First-principles data

splitting of surface-bound Al(CH3CH(CH2)CH3)I into adsorbed Al(CH3CH(CH2)CH3) and one iodine adatom on an Al3Ti(110) slab terminated by aluminum; rev-vdW-DF2; Al-I distance in the transition state (breaking bond): 3.21 Å; magnitude of the transition state's imaginary frequency (rigid slab): 21 cm-1; net Bader charge on the adsorbate in the transition state: -0.62 e; zero-point correction to the forward barrier: 0.01 eV
the reaction AlBrI2* → AlBrI* + I* on Al-terminated γ-TiAl(110); rev-vdW-DF2 (remark: the saddle is mainly another motion than the bond's breaking); Al-I distance in the transition state (breaking bond): 2.83 Å; magnitude of the transition state's imaginary frequency (rigid slab): 6 cm-1; net Bader charge on the adsorbate in the transition state: -1.23 e; zero-point correction to the forward barrier: 0.00 eV
elementary step Al(CH2CHCH2)I2* → Al(CH2CHCH2)I* + I* at the Al/Rh-terminated (110) surface of RhAl; rev-vdW-DF2; Al-I distance in the transition state (breaking bond): 3.17 Å; magnitude of the transition state's imaginary frequency (rigid slab): 10 cm-1; net Bader charge on the adsorbate in the transition state: 0.28 e; zero-point correction to the forward barrier: -0.01 eV